| crystal | symmetry | functional | result |
|---|---|---|---|
| Ba2SrMn2O8 | R-3m | HISS | C33 166.9 GPa; C44 36.62 GPa; maximum zone-centre phonon frequency ω_max of the modelled cell 924.0 1/cm; largest on-site spin moment 1.647 μB; ν (Hill average) 0.314; aggregate compressional wave velocity VP 5.040 km/s |
| La2YO3 | P-3m1 | PBEsol | C33 204.8 GPa; C44 100.4 GPa; ν (Hill average) 0.268; aggregate compressional wave velocity VP 5.771 km/s; S-wave velocity of the polycrystalline material 3.248 km/s; Debye temperature from elastic wave velocities 431.9 K |
| PbGe7 | I-42m | GFN1-xTB (tight binding) | C33 93.67 GPa; C44 34.65 GPa; ν (Hill average) 0.306; aggregate compressional wave velocity VP 4.266 km/s; S-wave velocity of the polycrystalline material 2.255 km/s; Debye temperature from elastic wave velocities 253.0 K |
| Cu3Ir4Ge2 | P-3m1 | PBEsol | C33 366.2 GPa; C44 82.37 GPa; ν (Hill average) 0.349; aggregate compressional wave velocity VP 4.821 km/s; S-wave velocity of the polycrystalline material 2.321 km/s; Debye temperature from elastic wave velocities 329.2 K |
| Ta2Mo3 | R-3m | PBEsol | C33 355.0 GPa; C44 123.2 GPa; ν (Hill average) 0.315; aggregate compressional wave velocity VP 5.449 km/s; S-wave velocity of the polycrystalline material 2.832 km/s; Debye temperature from elastic wave velocities 373.3 K |
| Mg3RhCu2 | P4/mmm | PBEsol | C33 106.5 GPa; C44 68.79 GPa; ν (Hill average) 0.298; aggregate compressional wave velocity VP 5.080 km/s; S-wave velocity of the polycrystalline material 2.727 km/s; Debye temperature from elastic wave velocities 368.0 K |
| In3AuBi4 | I-42m | PBEsol | C33 48.62 GPa; C44 8.88 GPa; ν (Hill average) 0.448 |
| Mg2GeSiN4 | I-4 | GAM | C33 191.4 GPa; C44 156.5 GPa; ν (Hill average) 0.238; aggregate compressional wave velocity VP 8.716 km/s; S-wave velocity of the polycrystalline material 5.109 km/s; Debye temperature from elastic wave velocities 750.2 K |
| Rb2AgIrCl6 | I4/m | r2SCAN | C33 42.52 GPa; C44 6.46 GPa; ν (Hill average) 0.390; aggregate compressional wave velocity VP 3.225 km/s; S-wave velocity of the polycrystalline material 1.369 km/s; Debye temperature from elastic wave velocities 156.5 K |
| MgAgCl3 | R-3 | PBEsol | C33 49.68 GPa; C44 3.08 GPa; ν (Hill average) 0.422; aggregate compressional wave velocity VP 3.824 km/s; S-wave velocity of the polycrystalline material 1.404 km/s; Debye temperature from elastic wave velocities 170.5 K |
| Cs2SCl4Br2 | I4/mmm | PBEsol | C33 15.77 GPa; C44 7.58 GPa; ν (Hill average) 0.260; aggregate compressional wave velocity VP 2.369 km/s; S-wave velocity of the polycrystalline material 1.350 km/s; Debye temperature from elastic wave velocities 143.1 K |
| Zr3RuZn2 | P4/mmm | HSE06 | C33 174.1 GPa; C44 70.64 GPa; ν (Hill average) 0.288; aggregate compressional wave velocity VP 5.377 km/s; S-wave velocity of the polycrystalline material 2.936 km/s; Debye temperature from elastic wave velocities 372.0 K |
| Ta2Pd | P4/nmm | PBEsol | C33 289.4 GPa; C44 93.73 GPa; ν (Hill average) 0.345; aggregate compressional wave velocity VP 4.505 km/s; S-wave velocity of the polycrystalline material 2.191 km/s; Debye temperature from elastic wave velocities 287.3 K |
| V3Se2 | I4/mmm | HSE06+D3(BJ) | C33 119.9 GPa; C44 30.85 GPa; ν (Hill average) 0.233 |
| CaNiAgSi2 | I-4m2 | PBEsol | C33 181.0 GPa; C44 55.81 GPa; ν (Hill average) 0.299; aggregate compressional wave velocity VP 5.693 km/s; S-wave velocity of the polycrystalline material 3.048 km/s; Debye temperature from elastic wave velocities 396.6 K |
| Sr2SeF2 | I4/mmm | LDA | C33 110.0 GPa; C44 20.72 GPa; ν (Hill average) 0.294; aggregate compressional wave velocity VP 4.501 km/s; S-wave velocity of the polycrystalline material 2.431 km/s; Debye temperature from elastic wave velocities 300.1 K |
| CuInSb | P4/nmm | PBEsol | C33 119.4 GPa; C44 14.66 GPa; intraband plasma frequency ωp (isotropic average) 7.260 eV; product of resistivity and electron mean free path, averaged over directions 10.91 10⁻¹⁶ Ω m²; ρ0λ within the basal plane 10.32 10⁻¹⁶ Ω m²; bulk resistivity × MFP, c direction 12.33 10⁻¹⁶ Ω m² |
| Ga2GeSe | I-42d | PBEsol | C33 88.92 GPa; C44 40.65 GPa; maximum zone-centre phonon frequency ω_max of the modelled cell 289.4 1/cm; ν (Hill average) 0.264; aggregate compressional wave velocity VP 4.423 km/s; S-wave velocity of the polycrystalline material 2.506 km/s |
| HfGaAs | P4/nmm | PBEsol | C33 167.7 GPa; C44 26.52 GPa; intraband plasma frequency ωp (isotropic average) 5.892 eV; intraband plasma frequency ωp (E ∥ ab) 6.050 eV; c-axis Drude plasma frequency 5.562 eV; product of resistivity and electron mean free path, averaged over directions 9.870 10⁻¹⁶ Ω m² |
| SrTaO3 | P4/mbm | PBEsol | C33 422.9 GPa; C44 58.88 GPa; ν (Hill average) 0.299; aggregate compressional wave velocity VP 6.070 km/s; S-wave velocity of the polycrystalline material 3.251 km/s; Debye temperature from elastic wave velocities 460.2 K |
| SrGeS2 | R-3m | PBEsol | C33 99.74 GPa; C44 52.91 GPa; ν (Hill average) 0.252; aggregate compressional wave velocity VP 5.234 km/s; S-wave velocity of the polycrystalline material 3.016 km/s; Debye temperature from elastic wave velocities 350.0 K |
| Ti2Ta5Hf | I4/mmm | PBEsol | C33 206.4 GPa; C44 55.10 GPa; ν (Hill average) 0.383; aggregate compressional wave velocity VP 4.019 km/s; S-wave velocity of the polycrystalline material 1.752 km/s; Debye temperature from elastic wave velocities 226.1 K |
| ZrPdAg | P4/nmm | PBEsol | C33 181.1 GPa; C44 68.08 GPa; intraband plasma frequency ωp (isotropic average) 4.012 eV; intraband plasma frequency ωp (E ∥ ab) 4.209 eV; c-axis Drude plasma frequency 3.585 eV; product of resistivity and electron mean free path, averaged over directions 14.17 10⁻¹⁶ Ω m² |
| ScGa4N5 | I4/m | PBEsol | C33 310.6 GPa; C44 176.9 GPa; ν (Hill average) 0.243; aggregate compressional wave velocity VP 7.770 km/s; S-wave velocity of the polycrystalline material 4.528 km/s; Debye temperature from elastic wave velocities 698.5 K |
| Ti3ZnGa3Ge2 | P-62m | PBEsol | C33 175.7 GPa; C44 44.66 GPa; ν (Hill average) 0.355; aggregate compressional wave velocity VP 4.992 km/s; S-wave velocity of the polycrystalline material 2.367 km/s; Debye temperature from elastic wave velocities 319.5 K |
| NbSi2C3 | I-4m2 | r2SCAN | C33 321.9 GPa; C44 91.46 GPa; ν (Hill average) 0.314; aggregate compressional wave velocity VP 8.605 km/s; S-wave velocity of the polycrystalline material 4.483 km/s; Debye temperature from elastic wave velocities 658.5 K |
| MgScHf | P4/nmm | PBEsol | C33 89.82 GPa; C44 55.40 GPa; intraband plasma frequency ωp (isotropic average) 3.376 eV; intraband plasma frequency ωp (E ∥ ab) 3.886 eV; c-axis Drude plasma frequency 1.995 eV; product of resistivity and electron mean free path, averaged over directions 17.45 10⁻¹⁶ Ω m² |
| SnNb2GaSb2 | P-4m2 | HSE06 | C33 282.3 GPa; C44 85.97 GPa; ν (Hill average) 0.222; aggregate compressional wave velocity VP 5.397 km/s; S-wave velocity of the polycrystalline material 3.227 km/s; Debye temperature from elastic wave velocities 391.1 K |
| Ag2CaSnS4 | I-42m | PBEsol | C33 48.75 GPa; C44 14.04 GPa; ν (Hill average) 0.420 |
| BaLu2O3 | P-3m1 | AM05 | C33 180.9 GPa; C44 79.75 GPa; ν (Hill average) 0.209; aggregate compressional wave velocity VP 4.467 km/s; S-wave velocity of the polycrystalline material 2.709 km/s; Debye temperature from elastic wave velocities 361.2 K |
| Ba2AuP | R3m | optB88-vdW | C33 56.51 GPa; C44 20.03 GPa; ν (Hill average) 0.311; aggregate compressional wave velocity VP 3.029 km/s; S-wave velocity of the polycrystalline material 1.585 km/s; Debye temperature from elastic wave velocities 160.4 K |
| Nb3Mo2Ru | P4/mmm | PBEsol | C33 412.7 GPa; C44 57.45 GPa; intraband plasma frequency ωp (isotropic average) 5.851 eV; intraband plasma frequency ωp (E ∥ ab) 6.224 eV; c-axis Drude plasma frequency 5.023 eV; product of resistivity and electron mean free path, averaged over directions 8.082 10⁻¹⁶ Ω m² |